Calculated properties

r²SCAN+rVV10 gives Ag2MgSnTe4 (I-4) a bandgap pressure coefficient α_P of 43.5 meV/GPa, a theoretical band-gap deformation potential dE_g/d ln V of -1.85 eV, a theoretical direct band gap deformation potential ∂E_g,dir/∂ln V of -1.85 eV and a modulus of hydrostatic compression of 42.6 GPa.
DFT (r2SCAN) predicts that Zr2O(AsO4)2 (C2/m) has an elastic tensor component C46 of -0.2 GPa.
DFT (r2SCAN) predicts that Cr3Ni6Rh2 (P-1) has an unscreened plasma frequency of 1.89 eV, an RMS Fermi velocity of 1.24 ×10⁵ m/s, an interconnect figure of merit ρλ of 19.0 ×10⁻¹⁶ Ω m², a minimum unscreened plasma frequency of 1.80 eV, an ω_p,max of 2.00 eV and a best-axis ρλ of 17.0 ×10⁻¹⁶ Ω m².
DFT (r2SCAN) predicts that Mn2Fe3 (C2/c) has a formation energy of 0.2 eV/atom.
DFT (r2SCAN) gives ZrFeSi2 (Pnma) a volume-normalised absorption cross-section of a small spherical particle in water over 400–700 nm of 10 μm²/μm³ and a volume-normalised absorption cross-section of a small spherical particle in water over 700–1350 nm of 2.5 μm²/μm³.
DFT (r2SCAN) gives TaNb2Sn (P42/mmc) an optical reflectivity R at 450 nm of 53 %, an optical reflectivity R at 550 nm of 54 %, an optical reflectivity R at 633 nm of 56 % and an optical reflectivity R at 650 nm of 56 %.
DFT (r2SCAN) predicts that CeCo2Ga8 (Pbam) has a magnetic moment per atom of 0.0 μ_B/atom.
r²SCAN+rVV10 predicts that C14H16N2O6 (P21/c) has an occupation n_2p per C atom of 2.6, a carbon 2p band centre (filled states only, valence band top at zero) of -4.89 eV, an occupation n_1s per H atom of 0.7, a hydrogen 1s band centre (filled states only, valence band top at zero) of -5.36 eV, an occupation n_2p per O atom of 4.5 and an oxygen 2p band centre (filled states only, valence band top at zero) of -3.06 eV.